Computed values

Compound & Space group & Case & Method & Result & experimental value \\
\hline
Cu3Au-type Ni$_3$In & - & - & PBEsol+DMFT & largest long-lived d-shell local moment in the paramagnetic state 0.202 Bohr magnetons; largest instantaneous d-shell magnetic moment 1.000 Bohr magnetons & - \\
InGaWO$_6$ & P$\bar{4}$2$_1$m, tetragonal & (1 0 0) surface plane, slab thickness = 9.4 Å & GGA-PBEsol & surface energy 0.9 J m⁻² & - \\
zirconium triselenide & P2$_1$/m, monoclinic & - & HSE06 & calculated widest gap in the density of states around E$_F$ 1.084 eV; calculated HOMO-LUMO energy gap ΔE$_{HL}$ 1.084 eV & optical gap = 1.2 eV (ZrSe3 type, optical absorption) \\
Na2AgPO4 & I-42m & (100) surface, 4.8 Å film & r²SCAN & CBM depth below vacuum 2.1 eV & - \\
CrCo$_5$ & Cm, monoclinic & (0 1 0) surface plane, slab thickness = 3.7 Å & MEAM (force field) & surface energy 2.1 J m⁻² & - \\
YNi$_3$Si$_2$ & P6$_3$/mmc, hexagonal & neutral missing Y atom, relative to the pure elements, supercell of 36 atoms & r²SCAN & formation energy 4.8 eV & - \\
Rh$_2$PtCuAl$_8$ & C222, orthorhombic & neutral Al-on-Cu antisite, supercell of 48 atoms & r2SCAN+rVV10 & density of states within about 0.4 eV of the Fermi energy 0.385 states/eV per atom & - \\
Ga$_2$Mg$_5$Bi & I4/mmm, tetragonal & - & GGA-PBEsol & enthalpy of formation -0.1 eV atom⁻¹ & - \\